First-principles data

RuSb₂(110) (Pnnm) grown on SrTiO₃(110) (Pm3̄m) | r²SCAN+rVV10 | work of separation 0.584 J/m² | shortest distance across the interface 2.08 Å | dipole-induced potential shift at the interface 0.520 eV
Hf₃Si₂(100) (P4/mbm) contact to CaO(100) (Fm3̄m) | r²SCAN+rVV10 with HSE06 band edges (remark: this method failed a lab check: a barrier's change between two metals on one substrate) | ΦBn 1.21 eV | ΦBp 4.10 eV
SiO₂(101̄1) (P3₂21) grown on GeO₂(011̄1) (P3₁21), coincidence cell 4 | r²SCAN+rVV10 | shortest distance across the interface 1.62 Å
Pm-3m ScAl3(111) on P-3m1 MgBr2(0001) | r²SCAN+rVV10 with HSE06 band edges (remark: this method failed a lab check: a barrier's change between two metals on one substrate) | ΦBn 1.56 eV | ΦBp 3.90 eV
In0.375Ga0.625As0.8125Sb0.1875/Al0.5625Ga0.4375As0.25Sb0.75 on Al0.5625Ga0.4375As0.25Sb0.75(001) | HSE06 with spin–orbit coupling | conduction band discontinuity ΔEc (positive if higher in the second layer) 1.08 eV | valence band discontinuity ΔEv (positive if higher in the first layer) 0.00668 eV | calculated energy gap of the first layer 0.249 eV | calculated energy gap of the second layer 1.34 eV
LiF(100) (Fm3̄m) grown on K₂MgH₄(001) (I4/mmm) | r²SCAN+rVV10 | work of separation 0.280 J/m² | shortest distance across the interface 2.18 Å | dipole-induced potential shift at the interface 0.521 eV
BaF₂(111) (Fm3̄m) grown on MgAl₂C₂(0001) (P3̄m1) | r²SCAN+rVV10 | work of separation 0.635 J/m² | shortest distance across the interface 1.88 Å | dipole-induced potential shift at the interface -1.83 eV
LiGa(110) (Fd3̄m) grown on MgSe₂(100) (Pa3̄) | r²SCAN+rVV10 (remark: this method failed a lab check: work of separation) | work of separation 1.77 J/m²
Cu₂Mg₁₁S₁₂ in R3̄m, no. 166 | DD-r²SCANH with spin-orbit coupling | DD-r2SCANH minimum direct gap minus fundamental gap 0.30 eV
TaSi₂/InGaP₂(110) interface | r²SCAN with HSE06 band edges (remark: this method failed a lab check: a barrier's change between two contacts on one III–V crystal; this method failed a lab check: a barrier's change between two nitrides or other such compounds on Si or Ge) | ΦBn 0.856 eV | ΦBp 0.877 eV
AlN(112̄0) (P6₃mc) covered by InGaN₂(010) (Pmc2₁) [wurtzite (10-10)] | r²SCAN+rVV10 with HSE06 band edges | valence band discontinuity ΔEv (positive if higher in the film) 0.723 eV | conduction band discontinuity ΔEc (positive if higher in the film) -3.33 eV
MoP(101̄0) (P6̄m2) grown on In₂O₃(100) (Ia3̄) | r²SCAN+rVV10 (remark: this method failed a lab check: work of separation) | work of separation 1.35 J/m²